{"compound": "tetragonal Au4In2SbAs", "space_group": "I4/mmm, no. 139", "method": "HSE06", "remark": "doubtful: it includes the strain energy of another functional's geometry", "E_f [eV atom⁻¹]": -0.01}
{"compound": "hexagonal Bi4Zr5", "space_group": "P6_3/mcm, no. 193", "method": "rVV10", "remark": "doubtful: it includes the strain energy of another functional's geometry", "E_f [eV atom⁻¹]": -0.26}